Calculated properties

## MnCN2 [Fdd2]
HSE06 results
total magnetic moment per atom: 0.00 Bohr magnetons per atom

## Ba3HfRe2O9 (barium hafnium rhenium oxide) [#123]
r²SCAN results
EFM − E_min (minimum over collinear and non-collinear orders): 420 meV per magnetic atom

## Cs2CrI4 (cesium chromium iodide) [#64]
r2SCAN+rVV10 fit to orders, mean field results
Curie temperature TC in the mean-field approximation (energy-mapping method): 675 K

## Y3Au2 [R-3]
r²SCAN results
calculated band gap Eg: 0.00 eV

## Li2NiMn2O6 (lithium nickel manganese oxide) [#12]
r²SCAN results
calculated band gap Eg: 1.79 eV

## CsAuSb (cesium gold antimonide) [#12]
r²SCAN results
ρ: 6.91 g cm⁻³
cohesive energy: 2.76 eV atom⁻¹

## Fe6O5Cl8 [C2/m]
r2SCAN+U results
ρ: 2.88 g cm⁻³

## intermetallic PrMnCo4 [#187], transition: Curie
r2SCAN linear response results
mean-field Curie temperature from linear-response theory: 2024 K
θCW (linear response): 1687 K
magnon band width W_mag (linear-response method): 1089 meV
spin-wave stiffness D from linear response: 640 meV Å²